Relaxed structures from a DFT study of these cases, among others:
- the reaction Al(acac)2* + F* + Hacac(g) → Al(acac)3* + HF(g) at a top Al atom (originally bonded to 6 F) on α-AlF3(01-12) at its sixfold site
- the reaction Al(acac)3* → Al vacancy + Al(acac)3(g) at a top Al atom (originally bonded to 6 F) on α-AlF3(01-12) at its sixfold site
- the reaction Al* + 3 F* → Al vacancy + AlF3(g) at a top Al atom (originally bonded to 6 F) on α-AlF3(01-12) at its sixfold site
- the reaction Al* + 3 F* + 3 Hacac(g) → Al vacancy + Al(acac)3(g) + 3 HF(g) at a top Al atom (originally bonded to 6 F) on α-AlF3(01-12) at its sixfold site
- the vacancy left by removing a top Al atom (originally bonded to 6 F) and 3 F on α-AlF3(01-12) at its sixfold site
- the etch reaction AlF3(s) + 3 Hacac(g) → Al(acac)3(g) + 3 HF(g) of bulk AlF3 (R-3c)
- the reaction Al(acac)2* + F* + Sn(acac)2(g) → Al(acac)3* + SnF(acac)(g) at a top Al atom (originally bonded to 6 F) on α-AlF3(01-12) at its sixfold site
- the reaction Al* + 3 F* + 3 Sn(acac)2(g) → Al vacancy + Al(acac)3(g) + 3 SnF(acac)(g) at a top Al atom (originally bonded to 6 F) on α-AlF3(01-12) at its sixfold site

They can include metastable forms and reference structures, such as a clean host or a free molecule. Learned potentials proposed many of the starting structures, and made any amorphous part.

A slab (Al48C15F141H21O6), relaxed in r2SCAN+rVV10 with the first 56 atoms held:
231
Lattice="13.872 0 0 0.5614 13.8607 0 0 0 30" pbc="T T F"
F 6.68 0.451 6
F 13.616 0.451 6.001
F 3.353 3.916 6
F 10.285 3.914 6.001
F 6.958 7.379 6.001
F 13.898 7.383 6
F 3.633 10.847 6
F 10.57 10.849 6
F 1.965 0.369 7.363
F 8.901 0.369 7.363
F 3.991 1.794 7.396
F 10.927 1.794 7.397
F 5.574 3.834 7.363
F 12.509 3.834 7.362
F 0.663 5.26 7.395
F 7.6 5.259 7.396
F 2.246 7.3 7.363
F 9.181 7.299 7.362
F 4.272 8.725 7.396
F 11.207 8.725 7.395
F 5.854 10.765 7.363
F 12.791 10.765 7.363
F 0.944 12.19 7.396
F 7.88 12.19 7.396
Al 0.153 0.141 7.579
Al 7.089 0.141 7.579
Al 3.762 3.606 7.579
Al 10.697 3.606 7.58
Al 0.434 7.072 7.579
Al 7.37 7.071 7.579
Al 4.042 10.536 7.579
Al 10.978 10.537 7.579
Al 3.605 0.18 7.966
Al 10.541 0.18 7.967
Al 0.277 3.646 7.966
Al 7.214 3.645 7.967
Al 3.886 7.111 7.966
Al 10.822 7.111 7.965
Al 0.559 10.576 7.966
Al 7.494 10.576 7.966
F 6.93 1.913 8.076
F 13.866 1.913 8.076
F 2.002 3.298 8.083
F 8.938 3.297 8.086
F 3.603 5.378 8.076
F 10.539 5.378 8.075
F 5.611 6.763 8.085
F 12.546 6.763 8.082
F 7.211 8.843 8.075
F 14.147 8.843 8.077
F 2.283 10.227 8.084
F 9.219 10.228 8.083
F 3.883 12.308 8.076
F 10.819 12.308 8.077
F 5.891 13.693 8.084
F 12.827 13.693 8.084
F 4.137 3.343 9.412
F 11.058 3.356 9.443
F 0.812 6.79 9.414
F 7.748 6.818 9.418
F 11.334 10.239 9.442
F 4.435 10.267 9.416
F 7.997 13.746 9.422
F 1.092 13.753 9.469
F 3.331 0.62 9.619
F 10.291 0.583 9.623
F 6.888 4.102 9.596
F 13.827 4.05 9.614
F 10.499 7.506 9.624
F 3.555 7.551 9.61
F 7.197 11.018 9.614
F 14.118 10.993 9.613
F 2.113 4.067 10.843
F 0.955 8.923 10.848
F 11.528 12.351 10.846
F 12.428 0.586 10.949
F 7.587 2.038 10.882
F 9.059 4.078 10.924
F 4.256 5.505 10.867
F 12.656 7.501 10.874
F 5.72 7.558 10.864
F 7.88 8.968 10.875
F 2.425 10.987 10.852
F 4.589 12.424 10.866
F 5.493 0.637 10.963
F 0.69 2.001 10.965
F 11.182 5.454 10.958
F 9.36 10.988 10.954
Al 3.855 3.756 11.114
Al 0.54 7.197 11.121
Al 7.475 7.236 11.123
Al 4.169 10.689 11.121
Al 0.282 0.256 11.244
Al 7.247 0.286 11.157
Al 10.809 3.692 11.192
Al 11.123 10.66 11.182
Al 3.763 0.294 11.348
Al 0.404 3.732 11.343
Al 7.325 3.777 11.299
Al 4.008 7.231 11.338
Al 0.71 10.653 11.332
Al 7.631 10.704 11.343
Al 10.712 0.219 11.401
Al 10.943 7.188 11.358
F 9.492 13.757 11.504
F 10.409 2.006 11.608
F 3.489 2.059 11.62
F 12.542 3.397 11.609
F 5.565 3.457 11.58
F 7.068 5.549 11.581
F 14.033 5.506 11.599
F 2.259 6.897 11.623
F 9.181 6.906 11.632
F 10.72 8.949 11.647
F 3.771 8.992 11.62
F 12.843 10.292 11.61
F 5.877 10.358 11.606
F 14.347 12.392 11.637
F 7.359 12.455 11.628
F 2.595 13.792 11.623
F 3.51 4.257 12.841
F 7.148 7.727 12.863
F 14.072 7.668 12.862
F 3.865 11.179 12.863
F 0.047 0.644 13.012
F 7.16 0.733 12.961
F 7.637 3.559 13.001
F 10.591 4.061 12.97
F 1.164 10.298 13.032
F 10.87 11.068 12.974
F 11.519 13.722 13.031
F 4.215 0.022 13.061
F 0.795 3.542 13.069
F 11.323 6.903 13.097
F 4.403 6.965 13.07
F 7.966 10.435 13.073
F 2.22 0.708 14.313
F 5.652 4.296 14.344
F 13 11.006 14.262
F 1.255 12.462 14.285
F 4.302 2.222 14.379
F 0.942 5.626 14.403
F 7.838 5.681 14.396
F 2.372 7.608 14.403
F 9.311 7.603 14.441
F 4.563 9.12 14.395
F 8.275 12.618 14.405
Al 3.939 3.949 14.475
Al 0.624 7.346 14.496
Al 7.56 7.419 14.502
Al 4.264 10.861 14.504
F 6.013 11.104 14.481
F 11.345 2.004 14.559
F 12.631 4.102 14.553
F 11.514 8.954 14.557
Al 11.297 10.684 14.633
Al 0.516 0.333 14.746
Al 7.3 0.463 14.68
Al 10.871 3.738 14.69
Al 3.902 0.459 14.846
Al 7.38 3.937 14.779
Al 0.855 10.792 14.814
F 6.889 2.195 14.917
F 9.114 3.473 14.865
Al 0.545 3.88 14.883
Al 11.059 7.21 14.908
Al 4.135 7.379 14.886
Al 7.806 10.867 14.87
F 0.271 2.115 15.041
F 9.559 10.496 14.985
F 5.671 0.042 15.1
F 2.357 3.573 15.096
F 10.666 5.447 15.117
F 3.786 5.586 15.137
F 12.884 6.957 15.135
F 5.942 7.081 15.111
F 0.493 8.977 15.123
F 7.449 9.054 15.148
F 2.657 10.487 15.11
F 4.114 12.506 15.131
F 12.677 0.109 15.271
O 8.552 0.781 15.962
Al 11.757 1.317 16.196
O 11.487 11.423 16.235
F 7.179 4.29 16.416
F 0.541 11.136 16.433
O 1.606 13.789 16.434
F 3.749 0.906 16.465
F 0.372 4.328 16.5
F 10.714 7.467 16.54
F 3.853 7.806 16.479
F 7.579 11.294 16.483
O 10.757 2.924 16.559
H 12.818 9.307 17.027
O 10.885 0.139 17.176
C 8.254 1.176 17.153
O 12.982 1.842 17.329
H 9.706 5.258 17.386
C 11.807 11.121 17.433
H 6.164 0.929 17.46
C 9.842 3.158 17.471
C 1.381 0.009 17.644
H 7.66 13.294 17.56
H 11.223 9.107 17.721
H 3.747 12.772 17.661
C 7.106 0.495 17.822
C 8.849 2.261 17.83
C 12.131 9.713 17.767
H 2.285 11.822 17.936
C 9.938 4.485 18.126
C 2.787 12.761 18.178
C 13.841 1.963 18.276
C 11.673 13.439 18.313
H 10.967 4.673 18.442
C 0.997 1.066 18.498
C 11.817 12.074 18.46
H 13.734 4.027 18.602
H 8.3 2.55 18.716
H 12.577 9.626 18.755
H 7.13 0.623 18.902
H 9.244 4.589 18.955
C 13.632 3.119 19.199
H 10.915 1.455 19.338
H 2.95 12.841 19.25
H 1.546 1.165 19.424
C 11.235 0.437 19.539
H 12.028 11.711 19.456
H 12.618 3.098 19.606
H 12.277 0.45 19.869
H 0.48 3.131 20.014
H 10.641 0.022 20.354

A slab (Al48C15F141H21O6), relaxed in r2SCAN+rVV10 with the first 56 atoms held:
231
Lattice="13.872 0 0 0.5614 13.8607 0 0 0 30" pbc="T T F"
F 6.68 0.451 6
F 13.616 0.451 6.001
F 3.353 3.916 6
F 10.285 3.914 6.001
F 6.958 7.379 6.001
F 13.898 7.383 6
F 3.633 10.847 6
F 10.57 10.849 6
F 1.965 0.369 7.363
F 8.901 0.369 7.363
F 3.991 1.794 7.396
F 10.927 1.794 7.397
F 5.574 3.834 7.363
F 12.509 3.834 7.362
F 0.663 5.26 7.395
F 7.6 5.259 7.396
F 2.246 7.3 7.363
F 9.181 7.299 7.362
F 4.272 8.725 7.396
F 11.207 8.725 7.395
F 5.854 10.765 7.363
F 12.791 10.765 7.363
F 0.944 12.19 7.396
F 7.88 12.19 7.396
Al 0.153 0.141 7.579
Al 7.089 0.141 7.579
Al 3.762 3.606 7.579
Al 10.697 3.606 7.58
Al 0.434 7.072 7.579
Al 7.37 7.071 7.579
Al 4.042 10.536 7.579
Al 10.978 10.537 7.579
Al 3.605 0.18 7.966
Al 10.541 0.18 7.967
Al 0.277 3.646 7.966
Al 7.214 3.645 7.967
Al 3.886 7.111 7.966
Al 10.822 7.111 7.965
Al 0.559 10.576 7.966
Al 7.494 10.576 7.966
F 6.93 1.913 8.076
F 13.866 1.913 8.076
F 2.002 3.298 8.083
F 8.938 3.297 8.086
F 3.603 5.378 8.076
F 10.539 5.378 8.075
F 5.611 6.763 8.085
F 12.546 6.763 8.082
F 7.211 8.843 8.075
F 14.147 8.843 8.077
F 2.283 10.227 8.084
F 9.219 10.228 8.083
F 3.883 12.308 8.076
F 10.819 12.308 8.077
F 5.891 13.693 8.084
F 12.827 13.693 8.084
F 4.148 3.343 9.418
F 11.081 3.339 9.406
F 0.819 6.795 9.412
F 7.749 6.802 9.414
F 4.43 10.266 9.414
F 7.983 13.754 9.445
F 11.329 10.261 9.462
F 1.081 13.757 9.463
F 3.324 0.622 9.616
F 10.271 0.577 9.625
F 6.89 4.066 9.611
F 13.833 4.066 9.61
F 3.561 7.546 9.611
F 10.499 7.533 9.615
F 7.205 11.006 9.617
F 14.113 10.997 9.612
F 2.133 4.079 10.843
F 12.405 0.602 10.93
F 0.675 2.013 10.941
F 7.585 2.018 10.948
F 9.059 4.074 10.874
F 4.272 5.499 10.874
F 11.197 5.464 10.869
F 5.73 7.546 10.865
F 12.667 7.512 10.861
F 0.963 8.936 10.851
F 7.884 8.946 10.867
F 2.419 10.995 10.855
F 4.57 12.422 10.863
F 11.517 12.369 10.905
F 5.473 0.621 10.988
F 9.36 10.979 10.981
Al 10.817 3.713 11.117
Al 3.874 3.753 11.125
Al 0.55 7.208 11.116
Al 7.484 7.215 11.119
Al 4.163 10.686 11.119
Al 0.257 0.272 11.235
Al 7.224 0.264 11.201
Al 11.121 10.666 11.218
Al 3.736 0.291 11.346
Al 0.419 3.745 11.329
Al 7.342 3.758 11.331
Al 4.017 7.228 11.339
Al 10.956 7.19 11.336
Al 0.704 10.669 11.334
Al 7.63 10.676 11.345
Al 10.691 0.247 11.41
F 9.479 13.766 11.536
F 10.407 2.047 11.581
F 3.485 2.061 11.618
F 5.585 3.447 11.613
F 12.542 3.422 11.598
F 7.084 5.527 11.589
F 14.038 5.515 11.595
F 2.266 6.896 11.62
F 9.198 6.882 11.61
F 3.769 8.988 11.614
F 5.871 10.343 11.596
F 12.843 10.297 11.621
F 7.352 12.422 11.635
F 14.327 12.41 11.63
F 2.562 13.807 11.614
F 10.725 8.942 11.66
F 14.089 7.69 12.85
F 3.576 4.248 12.865
F 10.54 4.153 12.871
F 7.164 7.673 12.861
F 3.864 11.166 12.86
F 7.092 0.657 13.016
F 13.859 0.678 12.997
F 0.879 3.534 13.03
F 7.705 3.561 13.049
F 1.14 10.353 13.041
F 10.889 11.08 13.016
F 4.125 0.002 13.061
F 10.934 0.008 13.064
F 11.355 6.827 13.059
F 4.411 6.97 13.068
F 7.961 10.349 13.065
F 2.125 0.708 14.33
F 12.702 4.251 14.26
F 1.008 5.66 14.346
F 9.342 7.545 14.348
F 11.567 8.931 14.338
F 12.983 11.084 14.318
F 1.183 12.519 14.336
F 8.214 12.511 14.324
F 4.27 2.184 14.378
F 2.402 7.638 14.421
F 4.567 9.111 14.414
Al 3.978 3.92 14.505
Al 10.979 3.921 14.515
F 5.723 4.142 14.513
F 7.858 5.631 14.484
Al 0.658 7.374 14.479
Al 7.592 7.366 14.498
Al 4.257 10.85 14.503
F 6.003 11.079 14.468
Al 11.32 10.617 14.685
Al 7.221 0.31 14.76
Al 0.392 0.404 14.752
Al 3.8 0.443 14.839
Al 0.567 3.926 14.815
Al 0.844 10.83 14.837
F 9.302 3.575 14.947
Al 7.51 3.858 14.867
Al 11.102 7.265 14.855
Al 4.163 7.37 14.892
Al 7.807 10.793 14.854
F 7.21 2.078 14.976
F 0.238 2.189 15.023
F 11.416 2.315 14.988
F 9.582 10.493 14.997
F 5.552 0.046 15.08
F 2.368 3.606 15.118
F 3.844 5.574 15.116
F 12.924 6.985 15.119
F 5.961 7.057 15.094
F 0.491 9.008 15.092
F 7.493 8.99 15.14
F 2.641 10.487 15.087
F 4.068 12.487 15.139
F 12.531 0.226 15.238
F 10.801 5.507 15.206
O 8.003 0.163 16.349
Al 11.583 1.174 16.433
F 0.249 4.408 16.398
F 10.721 7.693 16.432
O 11.582 10.929 16.403
O 0.834 0.038 16.475
F 3.617 0.899 16.456
F 7.341 4.153 16.515
F 3.888 7.768 16.494
F 0.58 11.125 16.474
F 7.545 11.168 16.468
O 10.045 1.964 16.927
H 12.935 8.828 17.015
O 11.778 13.519 17.288
O 12.745 2.064 17.392
C 7.593 0.482 17.532
H 5.476 0.333 17.566
C 12.016 10.666 17.571
C 1.199 0.195 17.668
H 3.508 12.865 17.706
H 6.888 12.661 17.757
C 9.321 2.214 17.946
C 12.515 9.301 17.895
C 6.902 13.714 18.038
H 2.017 12.028 18.126
H 9.136 4.279 18.167
H 11.679 8.68 18.224
C 8.235 1.429 18.326
C 13.688 2.204 18.261
C 2.576 12.957 18.265
C 11.913 12.981 18.442
C 0.859 1.318 18.455
H 13.338 4.259 18.569
C 12.007 11.612 18.604
C 9.637 3.463 18.7
H 10.709 3.658 18.683
H 13.263 9.352 18.683
H 6.81 13.836 19.115
C 13.532 3.375 19.176
H 1.456 1.472 19.344
H 7.745 1.688 19.254
H 2.792 13.122 19.318
C 11.502 0.009 19.642
H 10.844 0.874 19.56
H 12.24 11.247 19.595
H 12.532 0.373 19.693
H 9.256 3.445 19.719
H 12.67 3.212 19.83
H 0.544 3.536 19.788
H 11.845 13.333 20.562

A slab (Al48C15F141H21O6), relaxed in r2SCAN+rVV10 with the first 56 atoms held:
231
Lattice="13.872 0 0 0.5614 13.8607 0 0 0 30" pbc="T T F"
F 6.68 0.451 6
F 13.616 0.451 6.001
F 3.353 3.916 6
F 10.285 3.914 6.001
F 6.958 7.379 6.001
F 13.898 7.383 6
F 3.633 10.847 6
F 10.57 10.849 6
F 1.965 0.369 7.363
F 8.901 0.369 7.363
F 3.991 1.794 7.396
F 10.927 1.794 7.397
F 5.574 3.834 7.363
F 12.509 3.834 7.362
F 0.663 5.26 7.395
F 7.6 5.259 7.396
F 2.246 7.3 7.363
F 9.181 7.299 7.362
F 4.272 8.725 7.396
F 11.207 8.725 7.395
F 5.854 10.765 7.363
F 12.791 10.765 7.363
F 0.944 12.19 7.396
F 7.88 12.19 7.396
Al 0.153 0.141 7.579
Al 7.089 0.141 7.579
Al 3.762 3.606 7.579
Al 10.697 3.606 7.58
Al 0.434 7.072 7.579
Al 7.37 7.071 7.579
Al 4.042 10.536 7.579
Al 10.978 10.537 7.579
Al 3.605 0.18 7.966
Al 10.541 0.18 7.967
Al 0.277 3.646 7.966
Al 7.214 3.645 7.967
Al 3.886 7.111 7.966
Al 10.822 7.111 7.965
Al 0.559 10.576 7.966
Al 7.494 10.576 7.966
F 6.93 1.913 8.076
F 13.866 1.913 8.076
F 2.002 3.298 8.083
F 8.938 3.297 8.086
F 3.603 5.378 8.076
F 10.539 5.378 8.075
F 5.611 6.763 8.085
F 12.546 6.763 8.082
F 7.211 8.843 8.075
F 14.147 8.843 8.077
F 2.283 10.227 8.084
F 9.219 10.228 8.083
F 3.883 12.308 8.076
F 10.819 12.308 8.077
F 5.891 13.693 8.084
F 12.827 13.693 8.084
F 4.147 3.342 9.42
F 11.071 3.371 9.437
F 0.812 6.8 9.417
F 7.746 6.805 9.423
F 11.33 10.248 9.449
F 4.424 10.262 9.409
F 1.105 13.744 9.448
F 8.01 13.74 9.419
F 3.306 0.616 9.616
F 10.256 0.584 9.619
F 6.906 4.085 9.612
F 13.842 4.069 9.613
F 3.565 7.541 9.615
F 10.512 7.507 9.63
F 7.188 11.006 9.609
F 14.096 11.006 9.605
F 2.138 4.079 10.848
F 2.404 10.986 10.84
F 11.504 12.369 10.835
F 5.464 0.61 10.911
F 12.428 0.603 10.871
F 0.697 2.012 10.928
F 7.595 2.029 10.877
F 9.072 4.082 10.924
F 4.27 5.497 10.886
F 5.727 7.544 10.89
F 12.663 7.519 10.892
F 0.949 8.941 10.852
F 7.867 8.946 10.853
F 4.558 12.418 10.87
F 11.199 5.471 10.987
F 9.349 10.986 10.966
Al 7.229 0.277 11.146
Al 3.879 3.749 11.129
Al 0.545 7.207 11.123
Al 7.484 7.215 11.133
Al 4.151 10.681 11.107
Al 0.27 0.275 11.2
Al 10.823 3.706 11.18
Al 11.11 10.681 11.193
Al 3.748 0.291 11.346
Al 0.425 3.744 11.338
Al 7.35 3.755 11.338
Al 4.014 7.222 11.345
Al 0.688 10.675 11.312
Al 7.617 10.68 11.332
Al 10.709 0.24 11.388
Al 10.951 7.211 11.377
F 10.422 2.024 11.584
F 3.496 2.054 11.626
F 5.588 3.441 11.603
F 12.558 3.406 11.602
F 7.088 5.527 11.603
F 14.044 5.517 11.607
F 2.262 6.902 11.623
F 9.195 6.908 11.639
F 3.76 8.985 11.615
F 12.833 10.319 11.621
F 5.852 10.353 11.589
F 7.353 12.434 11.597
F 14.337 12.416 11.625
F 2.573 13.807 11.626
F 9.48 13.788 11.565
F 10.716 8.972 11.656
F 3.813 11.159 12.845
F 6.977 0.75 12.891
F 3.564 4.228 12.872
F 7.179 7.68 12.884
F 14.102 7.708 12.863
F 13.893 0.68 12.971
F 0.882 3.522 13.039
F 10.56 4.055 12.96
F 7.931 10.312 13.032
F 1.1 10.358 13.037
F 10.902 11.132 12.992
F 11.643 13.783 12.991
F 4.154 0.016 13.079
F 7.691 3.525 13.056
F 4.395 6.957 13.08
F 11.323 6.973 13.129
F 12.713 4.279 14.233
F 8.006 12.486 14.21
F 1.007 5.662 14.376
F 2.39 7.647 14.44
F 4.531 9.09 14.413
F 5.962 11.03 14.405
F 12.978 11.107 14.447
F 1.224 12.511 14.35
F 2.156 0.648 14.45
F 4.259 2.172 14.46
Al 3.959 3.915 14.516
F 5.689 4.18 14.453
F 7.842 5.64 14.452
Al 0.654 7.373 14.491
Al 7.575 7.368 14.53
Al 4.241 10.827 14.469
Al 7.3 0.385 14.561
Al 10.978 3.897 14.649
F 9.328 7.588 14.551
F 11.518 9.067 14.57
Al 0.408 0.407 14.687
Al 11.233 10.804 14.688
Al 0.517 3.921 14.831
Al 0.831 10.814 14.795
Al 7.732 10.816 14.814
Al 3.896 0.407 14.886
Al 7.475 3.856 14.882
Al 4.15 7.35 14.902
F 9.497 10.502 14.928
F 7.051 2.106 15.028
F 0.236 2.156 15.031
F 9.246 3.57 15.018
Al 11.115 7.314 14.958
F 5.663 0.066 15.134
F 2.347 3.596 15.123
F 3.812 5.572 15.145
F 12.935 7.021 15.126
F 5.938 7.051 15.124
F 0.503 9.031 15.13
F 7.421 9.01 15.146
F 2.622 10.471 15.067
F 4.104 12.447 15.134
F 12.554 0.162 15.209
F 8.84 0.396 15.165
F 10.791 5.547 15.199
F 11.475 2.595 15.544
O 11.315 11.641 16.263
F 0.255 4.37 16.433
F 7.509 11.236 16.431
F 3.65 0.757 16.515
F 7.226 4.22 16.506
F 3.849 7.794 16.501
O 0.697 11.262 16.546
O 0.492 0.113 16.618
F 10.898 7.642 16.592
Al 12.435 0.453 16.946
O 10.678 0.575 17.02
H 9.943 9.511 17.103
H 8.66 2.048 17.307
C 10.502 11.58 17.288
H 2.469 9.325 17.414
C 1.558 11.246 17.491
C 9.621 0.177 17.584
C 1.881 13.707 17.607
H 1.792 1.909 17.843
O 12.8 2 17.786
C 10.221 10.239 17.862
C 9.916 12.689 17.865
C 8.671 1.239 18.035
C 2.183 12.408 17.975
C 1.871 9.927 18.11
H 7.665 0.854 18.19
H 0.941 9.38 18.277
H 11.151 9.856 18.298
C 1.784 0.993 18.428
O 13.099 13.265 18.441
H 9.101 12.488 18.547
H 9.451 10.281 18.627
H 2.77 0.797 18.84
H 2.88 12.288 18.793
H 13.35 4.163 18.904
H 9.032 1.658 18.981
C 12.488 2.239 18.998
H 11.606 4.146 18.971
H 2.428 10.02 19.039
H 1.078 1.118 19.259
C 12.503 3.675 19.388
C 12.805 13.722 19.608
C 12.167 1.221 19.916
H 11.708 12.078 20.351
H 12.511 3.821 20.465
H 13.43 12.012 20.689
C 12.568 12.682 20.651
H 11.92 1.504 20.93
H 12.389 13.108 21.635

A slab (Al48C15F141H21O6), relaxed in r2SCAN+rVV10 with the first 56 atoms held:
231
Lattice="13.872 0 0 0.5614 13.8607 0 0 0 30" pbc="T T F"
F 6.68 0.451 6
F 13.616 0.451 6.001
F 3.353 3.916 6
F 10.285 3.914 6.001
F 6.958 7.379 6.001
F 13.898 7.383 6
F 3.633 10.847 6
F 10.57 10.849 6
F 1.965 0.369 7.363
F 8.901 0.369 7.363
F 3.991 1.794 7.396
F 10.927 1.794 7.397
F 5.574 3.834 7.363
F 12.509 3.834 7.362
F 0.663 5.26 7.395
F 7.6 5.259 7.396
F 2.246 7.3 7.363
F 9.181 7.299 7.362
F 4.272 8.725 7.396
F 11.207 8.725 7.395
F 5.854 10.765 7.363
F 12.791 10.765 7.363
F 0.944 12.19 7.396
F 7.88 12.19 7.396
Al 0.153 0.141 7.579
Al 7.089 0.141 7.579
Al 3.762 3.606 7.579
Al 10.697 3.606 7.58
Al 0.434 7.072 7.579
Al 7.37 7.071 7.579
Al 4.042 10.536 7.579
Al 10.978 10.537 7.579
Al 3.605 0.18 7.966
Al 10.541 0.18 7.967
Al 0.277 3.646 7.966
Al 7.214 3.645 7.967
Al 3.886 7.111 7.966
Al 10.822 7.111 7.965
Al 0.559 10.576 7.966
Al 7.494 10.576 7.966
F 6.93 1.913 8.076
F 13.866 1.913 8.076
F 2.002 3.298 8.083
F 8.938 3.297 8.086
F 3.603 5.378 8.076
F 10.539 5.378 8.075
F 5.611 6.763 8.085
F 12.546 6.763 8.082
F 7.211 8.843 8.075
F 14.147 8.843 8.077
F 2.283 10.227 8.084
F 9.219 10.228 8.083
F 3.883 12.308 8.076
F 10.819 12.308 8.077
F 5.891 13.693 8.084
F 12.827 13.693 8.084
F 4.145 3.348 9.414
F 11.054 3.326 9.439
F 0.819 6.83 9.427
F 7.735 6.798 9.413
F 4.415 10.285 9.422
F 1.133 13.731 9.377
F 11.327 10.262 9.461
F 7.977 13.765 9.533
F 3.375 0.644 9.613
F 10.198 0.551 9.617
F 6.924 4.029 9.626
F 13.839 4.123 9.594
F 3.561 7.549 9.612
F 10.493 7.523 9.608
F 7.205 10.997 9.628
F 14.098 10.996 9.608
F 12.403 0.626 10.675
F 0.72 2.061 10.763
F 11.193 5.437 10.849
F 2.145 4.114 10.857
F 4.277 5.51 10.883
F 5.717 7.54 10.87
F 12.664 7.512 10.859
F 7.866 8.93 10.89
F 0.941 8.979 10.944
F 2.398 11.024 10.878
F 4.546 12.442 10.896
F 11.512 12.353 10.906
F 7.602 1.98 11.01
F 9.067 4.02 10.956
F 9.344 10.961 10.961
Al 0.253 0.339 11.068
Al 3.881 3.768 11.119
Al 0.539 7.222 11.143
Al 7.472 7.192 11.125
Al 4.149 10.694 11.131
F 5.478 0.581 11.204
Al 10.833 3.697 11.194
Al 11.087 10.637 11.224
Al 7.287 0.244 11.33
Al 10.766 0.232 11.333
Al 3.707 0.312 11.338
Al 0.43 3.761 11.312
Al 4.006 7.237 11.349
Al 10.948 7.155 11.321
Al 0.667 10.736 11.336
Al 7.346 3.727 11.365
Al 7.625 10.654 11.377
F 14.28 12.503 11.541
F 2.513 13.851 11.533
F 10.471 1.977 11.609
F 3.466 2.074 11.607
F 5.58 3.423 11.59
F 12.577 3.39 11.574
F 7.078 5.498 11.591
F 14.044 5.516 11.612
F 2.259 6.911 11.619
F 9.184 6.861 11.59
F 10.71 8.916 11.628
F 3.757 9.001 11.614
F 12.814 10.334 11.639
F 5.858 10.361 11.6
F 7.408 12.402 11.696
F 9.599 13.753 11.679
F 13.754 0.912 12.723
F 10.615 4.113 12.929
F 3.614 4.236 12.863
F 7.119 7.633 12.858
F 14.083 7.648 12.884
F 3.864 11.162 12.876
F 0.856 3.476 13.023
F 11.358 6.755 13.003
F 10.773 11.039 13.018
F 12.054 13.759 12.952
F 3.778 0.024 13.114
F 7.236 0.614 13.136
F 7.622 3.496 13.092
F 4.358 6.998 13.091
F 7.94 10.33 13.106
F 1.052 10.636 13.073
F 11.579 2.071 14.022
Al 12.761 0.642 14.178
F 11.45 8.83 14.17
F 4.297 2.133 14.344
F 9.286 7.49 14.273
F 12.809 11.127 14.28
F 12.754 4.213 14.375
F 14.376 12.976 14.434
Al 3.974 3.878 14.505
F 0.938 5.624 14.545
F 7.83 5.567 14.463
Al 7.549 7.293 14.489
Al 0.602 7.379 14.542
F 2.346 7.608 14.489
F 4.381 9.116 14.547
Al 4.183 10.855 14.54
F 5.947 10.982 14.503
F 8.161 12.43 14.504
F 5.705 4.094 14.637
Al 11.052 3.688 14.652
Al 11.227 10.463 14.676
Al 3.943 0.401 14.82
Al 0.54 3.722 14.844
Al 11.029 7.162 14.781
Al 0.655 11.062 14.835
Al 7.447 0.298 14.946
F 13.886 1.894 14.94
F 9.307 3.349 14.899
Al 7.548 3.79 14.913
Al 4.097 7.319 14.941
Al 7.741 10.726 14.944
F 5.611 0.076 14.979
F 2.354 3.455 15.016
F 0.449 9.09 15.032
F 2.491 10.764 15.028
F 9.254 0.497 15.102
F 10.714 5.426 15.058
F 3.772 5.517 15.11
F 5.902 7.015 15.075
F 12.856 7.008 15.14
F 7.459 8.908 15.15
F 9.532 10.431 15.1
F 7.154 2.055 15.154
F 4.148 12.503 15.173
F 11.702 0.137 15.514
F 2.959 0.892 16.053
O 11.816 10.273 16.315
O 11.391 3.04 16.362
F 10.654 7.629 16.358
F 0.389 3.986 16.492
F 7.451 4.217 16.539
F 0.492 11.328 16.471
Al 10.291 0.471 16.634
F 3.859 7.641 16.564
F 7.439 10.998 16.575
O 7.898 13.828 16.724
H 12.473 5.465 16.934
O 10.461 12.614 17.006
O 9.258 1.698 17.44
C 11.791 3.532 17.483
H 10.816 5.428 17.51
H 4.566 0.17 17.628
H 12.518 8.089 17.574
C 11.805 10.077 17.566
C 6.685 0.421 17.722
C 11.811 5.011 17.669
H 13.744 9.345 17.82
H 6.058 12.529 17.788
O 11.547 0.547 17.938
C 12.73 9.03 18.081
C 5.992 13.566 18.115
C 8.365 2.139 18.243
C 10.394 12.026 18.154
H 8.946 4.157 18.34
C 7.129 1.524 18.447
C 11.022 10.825 18.445
C 12.213 2.742 18.557
C 12.174 1.359 18.694
H 12.159 5.277 18.664
C 8.728 3.348 19.037
H 8.543 12.505 19.018
H 6.496 1.913 19.232
H 12.651 8.903 19.158
C 9.6 12.671 19.242
H 5.816 13.628 19.188
H 9.766 13.746 19.276
H 13.65 0.031 19.4
H 12.683 3.282 19.365
H 10.977 10.486 19.469
H 9.634 3.148 19.614
H 7.922 3.661 19.696
C 12.903 0.705 19.826
H 9.817 12.232 20.213
H 12.21 0.083 20.398
H 13.392 1.42 20.482
